Simulation summary

According to HSE06, Mn replacing Hf (Mn$_{\mathrm{Hf}}$) in hafnon (hafnium(IV) silicate) (lowest formation energy configuration for each q) (remark: not checked against measurements) has a defect relaxation volume for q = 0 of -6.1 Å3. At the ωB97M-V//ωB97X-D3(BJ) level, the gas-phase dissociation AlMe(OH)2⁻ → Al(OH)2⁻ + CH3 (remark: not checked against measurements; the ion is at best metastable) shows a dissociation energy at 0 K of 2.02 eV. According to RPBE, 4-atom Pd nucleus on a W(110) substrate (most stable configuration found, no reaction with the surface) (remark: the same calculation in r2SCAN+rVV10 missed its lab check; this method wrongly makes the bulk metal magnetic) has an excess energy per atom relative to the bulk metal of -0.91 eV. At the rev-vdW-DF2 level, SiH$_2$SiH$_2$ adsorbate on TaSi$_2$(10$\bar{1}$2), Si-terminated (remark: an adsorbate has partly split) shows a net charge of the adsorbed species by Bader analysis of -0.38 e, a change in work function due to adsorption of one adsorbate per 1.53 nm² of -0.17 eV and a highest-frequency harmonic mode of the adsorbate of 2113 cm⁻¹. According to r2SCAN on r2SCAN+rVV10 geometries, a C atom (bonded to 2 H, C and Zn, and to Mo of the surface) of intact adsorbed ZnEt2 on pristine molybdenum (110) substrate (surface concentration Γ = 0.89 nm⁻²) (remark: at best metastable, as a reacted form is lower) has a net Bader charge of the carbon atom in the ground state of -0.40 e, a QTAIM charge of C in the presence of the core hole, including the hole's charge of -1.17 e and an increase in the adsorbate's Bader electron population with the core hole (an overestimate of the charge transfer) of 0.64. At the ωB97X-D3(BJ) level, gas-phase CH$_3$CH$_2$I activation by Rh(CH$_2$CHCH$_2$)(CO) through oxidative addition to yield Rh(CH$_2$CHCH$_2$)(C$_2$H$_5$)I(CO) shows an interatomic distance of the former C–I bond in the product of 3.43 Å, a Mayer bond index for the cleaved C-I bond in the product of 0.02, a new Rh–C bond length in the product of 2.04 Å, a Mayer bond index for the Rh-C bond formed in the product of 1.03, a new Rh–I bond length in the product of 2.61 Å and a Mayer bond index for the Rh-I bond formed in the product of 0.89. At the r2SCAN level, the tetragonal (P42/nmc) phase of ZrO$_2$ doped with Gd on 12.5% of cation sites, with 3.12% of the O sites vacant for charge compensation (epitaxially strained to the (001) plane of the polar phase at -2% biaxial strain, in its own lowest-energy orientation, single Zr$_{28}$Gd$_4$O$_{62}$ SQS) (remark: not checked against measurements; the tetragonal cell is distorted, and is tetragonal only on average) shows an average ion-clamped dielectric constant ε$_∞$ of 4.94. According to r2SCAN, amorphous In-Zn-O (In:Zn = 2:1) containing one interstitial N$_2$ molecule (charge: 0, species: N$_2$ molecule, metal–N bonds: none) (remark: a learned potential made the glass) has an internuclear separation of the bonded N–N pair of 1.095 Å, a highest harmonic frequency from a partial Hessian of the defect atoms only of 2364 cm⁻¹ and an average net Bader charge on that N of -0.05 e. At the optB88-vdW//rev-vdW-DF2 level, a layer of adsorbed NO on Si-terminated hexagonal MoSi$_2$(10$\bar{1}$1) (A = 1.07 nm²) (remark: not checked against measurements; the surface itself rearranges; at best metastable in rev-vdW-DF2; a structure isn't fully relaxed) shows a mean adsorption energy per adsorbate at 10.3 per nm² (negative values mean binding) of -1.76 eV. According to PBE0-D3(BJ)//ωB97X-D3(BJ), the dipolar dissociation (DD) channel e⁻ + RuFCl$_3$ → Cl⁻ + [RuFCl$_2$]⁺ + e⁻ (gas phase) (remark: not checked against measurements; a ground state's spin is unsure) has a thermodynamic energy threshold E$_{thr}$ at 0 K of 8.60 eV. At the r2SCAN level, an O atom (bonded to 2 In and 2 Zn; 3.32 Å from the defect) at an O vacancy holding one H (charge -1; as H on metal; the missing O was bonded to 1 In, 1 Ga and 1 Zn; nearest metals Ga at 1.4 Å, In at 1.8 Å, Zn at 2.2 Å, In at 3.2 Å and Zn at 3.3 Å) in amorphous In-Ga-Zn-O (In:Ga:Zn = 4:2:3) (remark: such values missed their lab check; a learned potential made the glass; it may ionize in a larger cell; metals trap two of the electrons, and in HSE06 such forms are almost never as stable as charge +1) shows a ¹⁷O quadrupolar coupling constant C_Q of 2.22 MHz and an asymmetry parameter η of the electric field gradient tensor of 0.28. At the r2SCAN+rVV10 level, the reaction CH3S* + H* → MeSH at a full inhibitor layer of methanethiol (bound by MeSH + OH* → CH3S* + H2O; 3.3 per nm²) on amorphous HfO2 with 6.7 OH per nm² (1.19 nm² cell) (remark: an unconfirmed saddle; one patch of a glass that a learned potential made) shows a H–S separation at the saddle point for the bond that forms of 1.43 Å, a d$_{TS}$(O–H) of the bond cleaved in the reaction of 1.67 Å, a shorter of the two scissile sulfur–hafnium bond distances at the transition state of 2.77 Å, a sulfur–hafnium distance in the transition state for the longer of the two such bonds broken in the reaction of 3.13 Å and a lower bound on the imaginary frequency of the transition state of 52 cm⁻¹.